[r²SCAN] Fe2Pd8Ni (C2/m): density of states within about 0.4 eV of the Fermi level = 0.766 states/eV per atom, spin polarisation near the Fermi level = -55.66 %, largest spin moment on one atom = 3.457 μB
[MS-PBEl] In3AsSb2 (P-3m1), P3m1 order with 17% unlike pairs (remark: doubtful: a label or description may not fit the structure that was computed): density of states within about 0.4 eV of the Fermi level = 0.521 states/eV per atom
[r²SCAN] Cu₂ZnPbS₄ (No. 40): density of states within about 0.4 eV of the Fermi level = 0.435 states/eV per atom
[PBEsol] Co₇Al₂ (No. 164), without spin polarization: density of states within about 0.4 eV of the Fermi level = 2.258 states/eV per atom, energy relative to the ferromagnetic start = 194.8 meV per Co atom